First-principles data

formula  system  theory  remark  +4/+3 CTL referenced to the VBM of amorphous InGaZn4O7 [eV]
nitrogen substituting for oxygen near the interface of amorphous HfO2 on amorphous InGaZn4O7  a-InGaZn4O7 side, 0.2 Å from interface 2, local coordination 2 Hf + 1 Zn  TASK  one site in one model; includes a wider rearrangement of the stack; not converged with the cell's size; the same calculation in HSE06 missed its lab check  1.24
nitrogen on the oxygen site with added hydrogen near the interface of a-Al2O3 on a-InGaZn4O7  distance from interface 1 into the amorphous InGaZn4O7: 2.2 Å  HSE06  one site in one model; a metastable level; the passivant doesn't stay bonded at the defect; includes a wider rearrangement of the stack; an unsure charge correction; this method missed its lab check  1.39